Calculated properties

With r2SCAN meta-GGA, we obtain for Fe2Co2N in P4/mmm a net moment of 1.8 μB/atom.

With vdW-DF3-opt2, we obtain for lanthanum oxide iodide (LaOI) in P4/nmm, tetragonal a net moment of 0.0 μB/atom.

With r2SCAN meta-GGA, we obtain for Hf3Ti2Pt3C in P63/mcm, hexagonal a net moment of 0.0 μB/atom.

Calculations on CsCaBi in Pnma, orthorhombic with HSEsol yield a net moment of 0.0 μB/atom.

With DFT (PBE), we obtain for Co2HfSi in Fm-3m a net moment of 0.5 μB/atom.

With r2SCAN meta-GGA, we obtain for Mg4Rh7P6 in Im-3m, cubic a net moment of 0.0 μB/atom.

With vdW-DF-cx, we obtain for TlPt2Se3 in P-3m1, trigonal a net moment of 0.0 μB/atom.

Calculations on Na5LiO3 in C2/m, monoclinic with DFT (PBE) yield a net moment of 0.0 μB/atom.

With r2SCAN meta-GGA, we obtain for Ti3W2N6 in I-4m2, tetragonal a net moment of 0.0 μB/atom.

With r2SCAN meta-GGA, we obtain for Eu2RhIr in Fm-3m, cubic a net moment of 3.2 μB/atom.

With r2SCAN+rVV10, we obtain for TlAgHgTe2 in Cmc21, orthorhombic a net moment of 0.0 μB/atom.

With r2SCAN meta-GGA, we obtain for K4NiO4 in I-42m, tetragonal (remark: the magnetic order is undecided) a net moment of 0.0 μB/atom.

With r2SCAN meta-GGA, we obtain for BaAg2PbSe4 in I222 a net moment of 0.0 μB/atom.

With r2SCAN+rVV10, we obtain for FeOCl·4H2O in P4/m, tetragonal a net moment of 0.0 μB/atom.

Calculations on Ti4NiCd in P4/mmm, tetragonal with DFT (PBE) yield a net moment of 0.0 μB/atom.

With r2SCAN0, we obtain for CsRbTeF6 in P3, trigonal a net moment of 0.0 μB/atom.

With DFT (PBE), we obtain for NdPt2 in Fd-3m (remark: 4f moments left out) a net moment of 0.0 μB/atom. When it is measured, the saturation moment per atom is 0.703 μB.

With r2SCAN+rVV10, we obtain for Cs3Au3SbP in R3m, rhombohedral a net moment of 0.0 μB/atom.

Calculations on Y2PtTe3 in P3m1, trigonal with DFT (PBE) yield a net moment of 0.0 μB/atom.

Calculations on Ra2AcSbO6 in R-3, rhombohedral with r2SCAN meta-GGA yield a net moment of 0.0 μB/atom.

Calculations on Ni3Si(BO3)2(CO3)2 in R-3, rhombohedral with r2SCAN meta-GGA (remark: the magnetic order is undecided) yield a net moment of 0.1 μB/atom.

With r2SCAN+rVV10, we obtain for Ba2Sr2P2Te in R-3m, rhombohedral a net moment of 0.0 μB/atom.

Calculations on LaTb3O6 in R3, rhombohedral with r2SCAN meta-GGA (remark: 4f moments left out) yield a net moment of 0.0 μB/atom.

Calculations on RbBe2F5 in R3 with r2SCAN+rVV10 yield a net moment of 0.0 μB/atom.

Calculations on sodium cuprate(III) (NaCuO2) in C2/m, monoclinic with r2SCANh yield a net moment of 0.0 μB/atom.

With r2SCAN meta-GGA, we obtain for KCu3O2 in C2/c, monoclinic a net moment of 0.0 μB/atom.

With r2SCAN meta-GGA, we obtain for SrFeN2 in I-42d, tetragonal a net moment of 0.0 μB/atom.

Calculations on YRuSi in P4/nmm, tetragonal with r2SCAN meta-GGA yield a net moment of 0.0 μB/atom.

Calculations on hexagonal Laves phase TaCr2 with DFT (PBE) yield a net moment of 0.0 μB/atom.

With r2SCAN+rVV10, we obtain for CsAuTe in Pmma, orthorhombic a net moment of 0.0 μB/atom.

Calculations on Hf2O2SeS in P21, monoclinic with DFT (PBE) yield a net moment of 0.0 μB/atom.

Calculations on CsTaF6 in Fm-3m with r2SCAN meta-GGA yield a net moment of 0.0 μB/atom.